Computed values

* TiSi3O8 [Immm]: vdW-DF2 (remark: doubtful: it includes the strain energy of another functional's geometry) energy of mixing from TiO2 and SiO2 in the P42/mnm structure 66.20 meV/atom